Simulation summary

arsenic-doped germanium (Fd-3m) with a substitutional dopant concentration of 8.1×10²⁰ cm⁻³ (1.85 at.%), periodic charge-neutral doping, pristine r2SCAN lattice constants, SOC not included, using the L-valley conduction band edge by DFT-r2SCAN (remark: not checked against measurements) => number of free electrons per dopant atom 1
In$_{2}$O$_{3}$ (Ia-3) at a substitutional F doping level of 1.9×10²¹/cm³ (4.17% of O positions), non-SOC calculation, ordered array of neutral impurities, host at its undoped r2SCAN lattice constants by TASK on r2SCAN geometries (remark: not checked against measurements) => number of free electrons per dopant atom 1
InGaZnO$_{4}$ (R3m) with [Hf_Zn] = 7.7×10²⁰ cm⁻³ (6.25% of all Zn sites), gallium and zinc occupying different crystal layers, neutral dopant superlattice, r2SCAN cell parameters of the undoped host, SOC excluded by TASK on r2SCAN geometries (remark: not checked against measurements) => number of free electrons per dopant atom 2
4H-SiC:P (P63mc, 1.56% of Si sites, [P] = 7.6×10²⁰ cm⁻³), periodically repeated neutral dopants, k site coordinated by 4 C, r2SCAN lattice constants of the pristine host, site symmetry 3m, no SOC by TASK on r2SCAN geometries (remark: not checked against measurements; another form is close in energy, and other methods may prefer it) => number of free electrons per dopant atom 1
P6₃mc phase of ZnO with 2.08% of its zinc atoms replaced by aluminum (8.8×10²⁰ cm⁻³), non-SOC calculation, ordered array of neutral impurities, host at its undoped r2SCAN lattice constants by DFT-r2SCAN (remark: not checked against measurements) => number of free electrons per dopant atom 1
heavily doped InAs (F-43m) with 3.12% substitution of As by Se ([Se] = 5.6×10²⁰ cm⁻³), periodic dopant array, charge state q = 0, cell fixed to the undoped r2SCAN+rVV10 lattice, no SOC by DFT-r2SCAN (remark: not checked against measurements) => number of free electrons per dopant atom 1
ZnO (P63mc) with Ge on 2.78% of the Zn sites (1.2×10²¹ cm⁻³), periodic array of neutral dopants, at the undoped r2SCAN lattice, no spin-orbit coupling by LAK on r2SCAN geometries (remark: not checked against measurements) => number of free electrons per dopant atom 2
cubic SiC (3C, F-43m) with 3.7% of the silicon atoms replaced by bismuth (1.8×10²¹ cm⁻³), non-SOC calculation, ordered array of neutral impurities, host at its undoped r2SCAN lattice constants by HSE06 on r2SCAN geometries (remark: not checked against measurements) => number of free electrons per dopant atom 1, calculated undoped host band gap 2.224 eV
heavily doped SiGe (F-43m) with 1.56% substitution of Si by Sb ([Sb] = 3.7×10²⁰ cm⁻³), periodically doped ordered alloy, neutral impurities, r2SCAN cell parameters from before doping, excluding SOC by LAK on r2SCAN geometries (remark: not checked against measurements) => number of free electrons per dopant atom 1
Zn-site-doped ZnO (P63mc, [Si]/([Si]+[Zn]) = 2.78%, N_Si = 1.2×10²¹ cm⁻³), non-SOC calculation, ordered array of neutral impurities, host at its undoped r2SCAN lattice constants by HSE06 on r2SCAN geometries (remark: not checked against measurements) => number of free electrons per dopant atom 2, calculated undoped host band gap 2.514 eV
3C-SiC (F-43m) with Sb on 0.926% of the Si sites (4.5×10²⁰ cm⁻³), periodic array of neutral dopants, at the undoped r2SCAN lattice, no spin-orbit coupling by LAK on r2SCAN geometries (remark: not checked against measurements) => number of free electrons per dopant atom 1
In$_{2}$O$_{3}$ (Ia-3) at a substitutional Zr doping level of 1.9×10²¹/cm³ (6.25% of In positions), charge-neutral periodic doping, site bonded to 6 oxygen atoms, cell fixed to the undoped r2SCAN lattice, dopant site symmetry 2, no spin-orbit interaction by HSE06 on r2SCAN geometries (remark: not checked against measurements; another form is close in energy, and other methods may prefer it) => number of free electrons per dopant atom 1